DFT results

Gd6WO12 in R-3, no. 148 / r2SCAN / Gd RMS displacement per axis at 298 K: 0.068 Å / W RMS displacement per axis at 298 K: 0.057 Å / O RMS displacement per axis at 298 K: 0.081 Å
Sc5Ge3 in P63/mcm, no. 193 / r2SCAN / Sc RMS displacement per axis at 298 K: 0.080 Å / Ge RMS displacement per axis at 298 K: 0.078 Å
NiGe3P4 in I-42m, no. 121 / r2SCAN / Ni RMS displacement per axis at 298 K: 0.077 Å / Ge RMS displacement per axis at 298 K: 0.079 Å / P RMS displacement per axis at 298 K: 0.079 Å
indium orthoniobate in Pnc2, no. 30 / r2SCAN / In RMS displacement per axis at 298 K: 0.066 Å / Nb RMS displacement per axis at 298 K: 0.060 Å / O RMS displacement per axis at 298 K: 0.079 Å